DFT results

An ultrathin sheet of MgFeClBr3 (+4% in-plane uniaxial strain perpendicular to the shortest lattice vector, other dimensions fixed) was studied in HSEsol, where its magnetization M equals 0.67 Bohr magnetons per atom.

Within PBEsol, CuVTeSe (space group Pmm2) is found to have a magnetization M of 0.50 Bohr magnetons per atom.

RuSbBr6 (space group #162) (in the RuIrBr6 lattice) was studied in r2SCAN+rVV10, where its magnetization M equals 0.10 Bohr magnetons per atom.

Within r2SCAN, Rb2MnC2O6 (space group #43) is found to have a magnetization M of 0.00 Bohr magnetons per atom.

Within LDA, Fe2PtNi (space group #25) is found to have a magnetization M of 1.58 Bohr magnetons per atom.

Cs2MnV4O13 (space group #107) was studied in PBE+U, where its magnetization M equals 0.15 Bohr magnetons per atom.

Within PBE, hexagonal Laves phase HfFe2 (P = 15 GPa) is found to have a magnetization M of 0.86 Bohr magnetons per atom. Experimentally, HfFe2 (MgCu2 type, Fd-3m) at ambient pressure has a saturation moment per atom of 0.973 μB.

LiBiVO4 (space group Imma) was studied in r2SCAN, where its magnetization M equals 0.00 Bohr magnetons per atom.

Within PW91, Co2AgCu2 (space group #166) ((0001) biaxial strain, ε∥ = +2.4%, ε⊥ = 0) is found to have a magnetization M of 0.69 Bohr magnetons per atom.

Na2FeGaF7 (space group #74) was studied in PBE+U, where its magnetization M equals 0.00 Bohr magnetons per atom.

Within r2SCAN, Sr2NiF6 (space group #64) is found to have a magnetization M of 0.22 Bohr magnetons per atom.

WVO4 (space group #65) (↑↓↑↓ spin stacking of (110) planes) was studied in PBEsol, where its magnetization M equals 0.00 Bohr magnetons per atom.